First-principles data

At the HSE06 level, interstitial H in amorphous In-Ga-Sn-Zn oxide (In:Ga:Sn:Zn = 2:1:1:2) (145-atom sample no. 6) (remark: a learned potential made the glass; the activation energy is too high, to judge by measurements on In-Ga-Zn oxides) shows an activation energy for long-range migration out of the deepest trap site, charge +1 of 1.66 eV.